Calculated properties

Calculations on monoclinic (P21/c) ZrO2 with N on 3.12% of the anion sites and Cl on 3.12% of the anion sites (stress-free, Zr32O60N2Cl2 cell) with HSE06 on r²SCAN+rVV10 geometries (remark: not checked against measurements) yield a computed electronic band gap (counting any defect levels) of 4.90 eV.

With r2SCAN, we obtain for diffusion of interstitial chromium in Ti₂CN (I4₁/amd) (chemically ordered alloy) a Bader charge on Cr at the saddle point of 0.83 e, a μ(Cr) at the transition state of 0.33 μB, a defect relaxation volume in the saddle-point configuration of 18.9 Å3, a shortest Cr–N separation in the transition-state geometry of 1.80 Å, a shortest Cr–C separation in the transition-state geometry of 1.87 Å and a shortest Cr–Ti separation in the transition-state geometry of 2.07 Å.

Calculations on a Ga atom (bonded to 4 O at 1.83 to 1.91 Å) (the higher in coupling of 2 such) in amorphous In-Ga-Zn oxide (In:Ga:Zn = 2:3:1) (defect-free, quenched sample 5) with r2SCAN (remark: such values missed their lab check; a learned potential made the glass) yield a ⁷¹Ga quadrupolar coupling constant C_Q of -14.6 MHz and an EFG asymmetry parameter η of 0.59.

With r²SCAN on r²SCAN+rVV10 geometries, we obtain for the reaction Hf-O + HBr → Hf-Br + H-O of one molecule with one Hf-O bond in amorphous phase of HfSiO₄ (cleavage of one 2.01 Å bond chosen for a low-lying transition state, between an attacked Hf bonded to 6 O and a leaving O bonded to 1 Si and 1 Hf with a bond angle of 103°) (remark: the same calculation in r2SCAN+rVV10 missed its lab check on reaction energies; a learned potential made the glass; other bonds change too; the search is unsure in glasses with a metal; the molecule falls apart with no barrier; the attacked bond doesn't fully break) a reaction energy ΔE referenced to the isolated molecule and the bare glass, negative if favorable of -0.40 eV.

With r²SCAN+rVV10, we obtain for the etch step *Ga + *NH + HF(g) + H2O(g) → *Ga-F + *NH-H + H2O(g) (HF splitting its H-F bond over Ga and NH, with H2O as the proton's relay) on GaN(10-10), with one NH2 on each top Ga and one H on each top N (0.99 nm² cell) (remark: not checked against measurements; a better way to the gas may need less) an E_des of the gaseous product of 0.93 eV.

Calculations on a Ge dangling bond (backed by two Si and one Ge) with N in place of the Ge near the interface of SiO2 on relaxed Si0.5Ge0.5(001) (0.9 Å from interface 1 on the Si₀.₅Ge₀.₅ side) with HSE06 (remark: one site in one model; one charge is only metastable; this method missed its lab check) yield a thermodynamic charge transition level ε(0/-1) referenced to the Si₀.₅Ge₀.₅ valence band maximum of 1.10 eV, a thermodynamic charge transition level ε(0/-2) referenced to the Si₀.₅Ge₀.₅ valence band maximum of 1.05 eV and a thermodynamic charge transition level ε(-1/-2) referenced to the Si₀.₅Ge₀.₅ valence band maximum of 1.01 eV.

Calculations on the reaction AlMe3 → AlMe2* + Me* (dissociative adsorption) on uncovered rutile TiO₂(110) (surface supercell of 1.15 nm²) with RPBE//r²SCAN+rVV10 (remark: r2SCAN+rVV10 missed its lab check on barriers; a barrierless path may exist; other bonds change too; sensitive to the slab's thickness) yield a reverse activation energy of 0.51 eV.

Calculations on a Ge_La-Ge_La pair in A-type La₂O₃ (charge +1, spin 1/2, about C1 symmetry, nucleus: La with 7 O at 2.31 to 3.03 Å, 4.89 Å from the atom with the most spin) with r²SCAN on HSE06 geometries (remark: this charge is never the stable one; the isotropic part lacks core polarization) yield an isotropic part of the ¹³⁹La hyperfine tensor of 15.6 MHz and an axial component T of the ¹³⁹La A-tensor (A∥ = a_iso + 2T) of 2.70 MHz.

Calculations on the point defect Y_Ti in rock-salt TiC with r2SCAN (remark: not checked against measurements) yield a relaxation volume ΔV_rel of 10.8 Å3, a biaxial strain coefficient of the formation energy, (001) plane, tensile strain positive of -269 meV/% and a dE_f/dε (uniaxial stress ∥ [100], tensile ε > 0) of -108 meV/%.

Calculations on an N atom (in C10H29N5Ta; bonded to 2 C and Ta; N-C 1.45 to 1.46 Å, N-Ta 1.99 Å) of reacted Ta(NMe2)5 (split into C8H23N4Ta (on N and Si), H (on N) and C2H6N (on Si)) on bare β-Si3N4(0001) (coverage 0.67 per nm²) with PBEsol ΔSCF on r²SCAN+rVV10 geometries (remark: not checked against measurements; the surface is metastable, as it has a lower form; other products may be lower) yield a shift of the N 1s binding energy relative to N bonded to 2 C and Ta in gaseous Ta(NMe2)5, mean over 5 alike atoms of 1.53 eV.

Calculations on the etch step *RuO + *F → RuOF(g) (the Ru is an adatom, and takes F from the terrace) on Ru(10-10) whose terrace holds 1.1 F atoms per nm² (cell area 0.92 nm²) with rev-vdW-DF2//r²SCAN+rVV10 (remark: not checked against measurements; its electronic state is in doubt; r2SCAN+rVV10's magnetism here may be an artefact) yield an Ea of 0.42 eV.

Calculations on Si on Ga's site next to a vacancy of Ga in InGaZnO4 (P2/m) (with its cations ordered, net spin 1 μB at charge +1 and 0 μB at charge 0) with HSE06 (remark: one charge is never the lowest (negative U); the carrier changes its orbital on the way; such barriers missed their lab check, and real ones can be far lower) yield a classical electron trapping barrier from configuration-coordinate potential energy curves, defect charge +1 before capture of 0.00 eV, a Marcus barrier for electron capture in charge state +1 of 0.00 eV and a Marcus barrier for valence-band hole capture by the 0 charge state of 0.00 eV.

With harmonic transition-state theory on r²SCAN+rVV10//rev-vdW-DF2, we obtain for the reaction NH3* + Cl* → NH2* + HCl* on Al-terminated D023-ZrAl3(110) (remark: the same calculation in rev-vdW-DF2 missed its lab check on barriers) a 200 °C forward rate constant per site at unit coverages, log10(k/s⁻¹) of -4.2, a 300 °C forward rate constant per site at unit coverages, log10(k/s⁻¹) of -1.3, a 400 °C forward rate constant per site at unit coverages, log10(k/s⁻¹) of 0.7 and a lg(k_rev/s⁻¹) at 300 °C, site-normalised, unit coverages of 6.5.

Calculations on an O atom (bonded to 2 In and 2 Zn; 2.73 Å from the defect) at an O vacancy holding one H (charge +1; as H on metal; the missing O was bonded to 2 In and 1 Zn; nearest metals Zn at 1.8 Å, In at 2.1 Å, In at 2.6 Å, In at 3.7 Å and Zn at 3.8 Å) in a-In-Zn-O (cation ratio In:Zn = 2:1) with r2SCAN (remark: such values missed their lab check; a learned potential made the glass; includes a lasting rearrangement of the glass) yield a C_Q(¹⁷O) of 1.50 MHz and an EFG asymmetry parameter η of 0.59.

With r²SCAN+rVV10, we obtain for an electrically neutral 180° domain boundary in monolayer SnGeS₂ (SnS type) whose upper half holds Ge and S and lower half Sn and S (started on a row with a lower metal, two walls per 6 cells) (remark: not checked against measurements; the wall may be at a saddle, and functionals differ widely) a domain-wall energy per unit length (negative when stripes are favoured) of 128.32 meV/Å and a maximum polar displacement between domain walls normalized to the single-domain value of 0.99.

With r²SCAN on r²SCAN+rVV10 geometries, we obtain for a C atom (in C4H10O2Sb; bonded to 2 H, O and C; one of 2 alike) of the adsorbed product of the step O-H* + Sb(OEt)3 → O-Sb(OEt)2* + EtOH on hydroxylated α-Al₂O₃(0001) slab carrying 15.3 bridging OH groups per square nanometer of surface (adsorption density 0.73 nm⁻²) (remark: the product may have lower forms) a Bader charge on C in the ground state of 0.51 e and a spread of the C 1s initial-state shifts across like atoms (highest minus lowest) of 0.29 eV.

With HSE06 on r²SCAN geometries, we obtain for a Ga atom (bonded to 4 O; 3.64 Å from the defect) at interstitial H (charge -1; as H on metal; nearest metals Ga at 1.6 Å, Zn at 2.9 Å, Zn at 3.1 Å, Ga at 3.2 Å and Zn at 3.4 Å) in amorphous Ga-Zn oxide (Ga:Zn = 1:2) (remark: such values missed their lab check; a learned potential made the glass; usually not the lowest form at this charge; the sign means little, as η is near 1) a ⁷¹Ga quadrupolar coupling constant C_Q of 16.2 MHz.

With ωB97M-V/SMD//B3LYP-D4, we obtain for the cleavage of the Ge–Si bond by aqueous OH⁻ in the GeH₂(SiH₃)-SiH₃ cluster model of SiGe (direct mechanism with no adduct intermediate, 2 additional explicit waters, etchant concentration 1 mol/L) (remark: this method missed its lab check) a ΔG(separated reactants → reactant complex) at 25 °C of 27.9 kJ/mol, a ΔG‡ of the first step (concerted Ge–O formation and Ge–Si cleavage) measured from the separated reactants at 25 °C of 100.7 kJ/mol, a Gibbs energy with respect to the infinitely separated reactants of the intermediate with the bond cleaved and a new group attached to the centre at 25 °C of 93.4 kJ/mol, a Gibbs free energy of the second transition state (H transfer) relative to the separated reactants at 25 °C of 104.1 kJ/mol and a Gibbs energy ΔG of the post-reactive complex relative to the reactants at infinite separation (25 °C) of 26.3 kJ/mol.

With HSE06, we obtain for C on Si's site near the interface of SiO2 on the polar faces of 4H-SiC (model 3) (1.6 Å into the 4H-SiC from interface 2, the C face, (000-1), of 4H-SiC against SiO2, at a site bonded to 4 C) (remark: one site in one model; this method missed its lab check) an isotropic hyperfine constant a_iso for C-13 on the atom carrying the most spin, charge state -1 of 153.1 MHz.

Calculations on the (100) surface plane of SrTiO₃ (strontium titanium oxide) (Pm-3m) (cubic perovskite structure, 15.6 Å slab, relaxed in the 1×1 cell, cut between atomic planes 1.95 Å apart, with Sr and O outermost on one side and Ti and O on the other, on the side cut with Sr and O outermost, for the Sr atom 0.21 Å below the outermost atom) with r2SCAN (remark: in r2SCAN the structure is unstable, or nearly so, even before it's strained; may depend on the slab's thickness) yield an out-of-plane displacement Δz from the bulk site (positive outward) of -0.20 Å, a lateral atomic relaxation from the bulk-truncated position of 0.00 Å, a net Bader charge of 1.61 e and a shortest strontium-oxygen distance of 2.615 Å.

Calculations on a Zn atom (bonded to 5 O at 1.97 to 2.27 Å) in amorphous oxide with a metal composition of In:Ga:Zn = 1:3:2 (pristine, quenched model 6) with r2SCAN (remark: such values missed their lab check; a learned potential made the glass) yield a ⁶⁷Zn NQCC (C_Q) of 22.6 MHz and an EFG asymmetry parameter η of 0.26.

With r²SCAN+rVV10 on rev-vdW-DF2 geometries, we obtain for an ordered monolayer of the thiol C18H38S (R-SH → RS* + ½ H2, R = octadecyl) on clean W(110) (grafting density 4.04 molecules/nm², 2 per simulation cell) (remark: not checked against measurements) a monolayer formation energy per molecule from the uncoated substrate and the vapor (negative values favorable) of -4.03 eV and a work function of the unfunctionalized surface of 5.02 eV.

With r²SCAN on HSE06 geometries, we obtain for a Mg_Al-Y_Al pair in wurtzite AlN (P6₃mc) (charge +1, spin 1, about C1 symmetry, nucleus: Al with 4 N at 1.86 to 1.94 Å, 4.69 Å from the atom with the most spin) (remark: the isotropic part lacks core polarization) an isotropic ²⁷Al HFCC of -12.0 MHz and an axial part b of the aluminum-27 hyperfine interaction (A∥ = A_iso + 2b) of 0.76 MHz.

Calculations on the gas-phase abstraction Sc(acac)3 + CH3 → Sc(CH3C(O)CHC(CH2)O)(acac)2 + CH4 (acac: acetylacetonate) with transition-state theory with Eckart tunneling on PW6B95-D3(BJ)//ωB97X-D3(BJ) (remark: not checked against measurements) yield a log₁₀[k∞(100 °C)/(cm³ molec⁻¹ s⁻¹)] of -16.5, a log₁₀[k∞(200 °C)/(cm³ molec⁻¹ s⁻¹)] of -16.0, a log₁₀[k∞(300 °C)/(cm³ molec⁻¹ s⁻¹)] of -15.5 and a log₁₀[k∞(400 °C)/(cm³ molec⁻¹ s⁻¹)] of -15.1.